{"compound": "HfCoAl", "space_group": "P-62m", "system": "(10-10) surface plane, 5.9 Å film", "method": "LDA", "vacuum work function [eV]": 3.43}